Calculated properties

In-Ga-Zn oxide (amorphous, 1:1:2 metal atomic ratio), O atom (bonded to 2 In and 2 Zn; 3.78 Å from the defect) at an O vacancy holding two H (charge +2; as one H on metal and a hydroxyl; the missing O was bonded to 1 In and 3 Zn; nearest metals Zn at 2.0 Å, Zn at 2.0 Å, In at 2.1 Å, Zn at 2.4 Å and Zn at 3.6 Å)
functional: HSE06 on r²SCAN geometries
remark: such values missed their lab check; a learned potential made the glass
¹⁷O QCC (C_Q): 1.92 MHz

amorphous InGaZnO4 with a low mass density of 4.75 g cm⁻³, O atom (bonded to 1 Ga and 2 Zn at 1.81 to 1.91 Å), defect-free, quenched sample 1
functional: r²SCAN
remark: such values missed their lab check; a learned potential made the glass
¹⁷O QCC (C_Q): 5.60 MHz
quadrupolar asymmetry parameter ηQ: 0.48

In-Ga-Zn oxide (amorphous, 1:2:1 metal atomic ratio), O atom (bonded to 2 In and 1 Ga; 3.19 Å from the defect) at an O vacancy (charge 0; the missing O was bonded to 1 In and 2 Ga; nearest metals In at 1.6 Å, Ga at 1.7 Å, Ga at 2.1 Å, Ga at 3.5 Å and Ga at 3.7 Å)
functional: LAK on r²SCAN geometries
remark: such values missed their lab check; a learned potential made the glass
¹⁷O QCC (C_Q): 3.66 MHz

In-Ga-Zn oxide (amorphous, 2:1:2 metal atomic ratio), O atom (bonded to 2 In, 1 Ga and 1 Zn at 1.95 to 2.26 Å), defect-free, quenched sample 3
functional: r²SCAN
remark: such values missed their lab check; a learned potential made the glass
¹⁷O QCC (C_Q): 2.42 MHz
quadrupolar asymmetry parameter ηQ: 0.33

amorphous-phase In2O3, O atom (bonded to 4 In at 2.13 to 2.35 Å) (the higher in coupling of 2 such), defect-free, quenched sample 1
functional: HSE06 on r²SCAN geometries
remark: such values missed their lab check; a learned potential made the glass; the sign means little, as η is near 1
¹⁷O QCC (C_Q): 3.09 MHz

indium gallium oxide (amorphous, 1 In per 5 Ga), O atom (bonded to 3 Ga at 1.81 to 1.93 Å) (the higher in coupling of 2 such), defect-free, quenched sample 2
functional: HSE06 on r²SCAN geometries
remark: such values missed their lab check; a learned potential made the glass
¹⁷O QCC (C_Q): 5.38 MHz

amorphous In-Ga oxide (In:Ga = 1:1), O atom (bonded to 1 In and 3 Ga at 1.88 to 2.15 Å), defect-free, quenched sample 1
functional: r²SCAN with semicore states
remark: such values missed their lab check; a learned potential made the glass
¹⁷O QCC (C_Q): -2.57 MHz

In-Ga-Zn oxide (amorphous, 2:3:1 metal atomic ratio), O atom (bonded to 1 In and 3 Ga at 1.84 to 2.25 Å), defect-free, quenched sample 1
functional: LAK on r²SCAN geometries
remark: such values missed their lab check; a learned potential made the glass
¹⁷O QCC (C_Q): 3.22 MHz

indium zinc oxide (amorphous, 1 In per 1 Zn), O atom (bonded to 3 In and 1 Zn; 4.00 Å from the defect) at an O vacancy (charge +2; the missing O was bonded to 3 In; nearest metals In at 1.9 Å, In at 2.1 Å, In at 2.6 Å, Zn at 2.9 Å and Zn at 3.3 Å)
functional: LAK on r²SCAN geometries
remark: such values missed their lab check; a learned potential made the glass
¹⁷O QCC (C_Q): -2.01 MHz

In-Ga-Zn oxide (amorphous, 2:1:1 metal atomic ratio), O atom (bonded to 2 In, 1 Ga and 1 Zn; 3.57 Å from the defect) at an O vacancy holding two H (charge 0; as two H on metals; the missing O was bonded to 1 In, 1 Ga and 2 Zn; nearest metals In at 1.9 Å, Ga at 2.0 Å, Zn at 2.1 Å, Zn at 2.2 Å and Zn at 3.6 Å)
functional: LAK on r²SCAN geometries
remark: such values missed their lab check; a learned potential made the glass; the sign means little, as η is near 1
¹⁷O QCC (C_Q): -0.48 MHz

In-Ga-Zn oxide (amorphous, 3:2:1 metal atomic ratio), O atom (bonded to 2 In, 1 Ga and 1 Zn; 2.64 Å from the defect) at interstitial H (charge +1; as a hydroxyl; nearest metals In at 2.4 Å, In at 2.6 Å, Ga at 2.6 Å, Ga at 2.6 Å and Zn at 2.7 Å)
functional: r²SCAN
remark: such values missed their lab check; a learned potential made the glass
¹⁷O QCC (C_Q): -3.14 MHz
quadrupolar asymmetry parameter ηQ: 0.33

indium zinc oxide (amorphous, 1 In per 3 Zn), O atom (bonded to 1 In and 3 Zn; 3.63 Å from the defect) at an O vacancy (charge +2; the missing O was bonded to 1 In and 4 Zn; nearest metals Zn at 2.0 Å, Zn at 2.0 Å, In at 2.3 Å, Zn at 2.8 Å and Zn at 2.9 Å)
functional: r²SCAN
remark: such values missed their lab check; a learned potential made the glass
¹⁷O QCC (C_Q): 2.93 MHz
quadrupolar asymmetry parameter ηQ: 0.35